First-principles data

When Ta4Au (space group I4/m) (+2% biaxial strain in the (110) plane) is calculated with LDA, the density of states within about 0.2 eV of the Fermi level is 0.859 states/eV per atom, the energy relative to the unstrained cell is 11.62 meV/atom and the mean in-plane stress, positive in tension is 5.330 GPa. When MgSc4C2S (space group P-6m2) is calculated with LDA, the density of states within about 0.2 eV of the Fermi level is 0.571 states/eV per atom. When Na2AgAuSe2 (space group P-6m2) is calculated with TM, the density of states within about 0.2 eV of the Fermi level is 0.038 states/eV per atom. We ran GGA-PBEsol on Ta3S2 (space group I4/mmm) and found that its density of states within about 0.2 eV of the Fermi level is 0.460 states/eV per atom. We ran r²SCAN on Sc2TiB6 (space group P6/mmm) and found that its density of states within about 0.2 eV of the Fermi level is 0.258 states/eV per atom. When MoTi3N4 (space group Pmmm) is calculated with GGA-PBEsol, the density of states within about 0.2 eV of the Fermi level is 0.497 states/eV per atom, the shear modulus (Hill average) is 160.6 GPa, the Young's modulus (Hill average) is 412.4 GPa, the Poisson's ratio (Hill average) is 0.284, the longitudinal speed of sound in a polycrystal is 9.038 km/s and the transverse speed of sound in a polycrystal is 4.965 km/s. We ran HSE on Hf4CoSi (space group I422) (on the lattice of Ta4CoSi) and found that its density of states within about 0.2 eV of the Fermi level is 0.600 states/eV per atom. When BaRuN (space group P42/mmc) is calculated with GGA-PBEsol, the density of states within about 0.2 eV of the Fermi level is 0.487 states/eV per atom, the shear modulus (Hill average) is 46.74 GPa, the Young's modulus (Hill average) is 122.0 GPa, the elastic constant C11 is 313.3 GPa, the elastic constant C12 is 27.96 GPa and the elastic constant C13 is 52.87 GPa. We ran mBEEF on Sc3Ga (space group Pm-3m) and found that its density of states within about 0.2 eV of the Fermi level is 1.701 states/eV per atom and its mean Fermi velocity is 1.947 10⁵ m/s. When Ti3In (space group I4/mmm) is calculated with LDA, the density of states within about 0.2 eV of the Fermi level is 1.001 states/eV per atom and the mean Fermi velocity is 2.342 10⁵ m/s. We ran optB88-vdW on Ti3Mo2Pt (space group P4/mmm) and found that its density of states within about 0.2 eV of the Fermi level is 1.026 states/eV per atom. We ran GGA-PBEsol on AuPdSn (space group F-43m) (on the lattice of AuInSn) and found that its density of states within about 0.2 eV of the Fermi level is 0.564 states/eV per atom and its mean Fermi velocity is 7.560 10⁵ m/s. When NiCo2Sn2 (space group P3m1) is calculated with HSE, the density of states within about 0.2 eV of the Fermi level is 0.329 states/eV per atom, the shear modulus (Hill average) is 73.49 GPa, the Young's modulus (Hill average) is 190.4 GPa, the elastic constant C11 is 272.1 GPa, the elastic constant C12 is 146.1 GPa and the elastic constant C13 is 62.39 GPa. When Si3C (space group P-4m2) is calculated with M06-SX, the density of states within about 0.2 eV of the Fermi level is 0.046 states/eV per atom. When hcp elemental iron (space group P63/mmc) (+2.25% [0001]/[1-100] shear strain) is calculated with r²SCAN, the density of states within about 0.2 eV of the Fermi level is 1.155 states/eV per atom, the mean Fermi velocity is 3.795 10⁵ m/s, the energy relative to the unstrained cell is 2.833 meV/atom and the shear stress is 4.104 GPa. When LuNi4Ga (space group F-43m) is calculated with r²SCAN, the density of states within about 0.2 eV of the Fermi level is 0.722 states/eV per atom, the Drude plasma energy (mean over directions) is 3.705 eV and the resistivity times mean free path, ρλ (mean over directions) is 10.89 10⁻¹⁶ Ω m².